Computed values

bare m-ZrO2(-111) surface, surface O atom (bonded to 3 Zr, and to Hf of the adsorbate; 0.4 Å below the adsorbate-free surface's top heavy atom) beside intact adsorbed Hf(NMe2)4, adsorbed at a surface density of 0.75 × 10¹⁴ per cm²
functional: r2SCAN+rVV10
shortest bond length O-Zr: 2.18 Å
longest bond length O-Zr: 2.39 Å
bond length O-Hf (to the adsorbate): 2.33 Å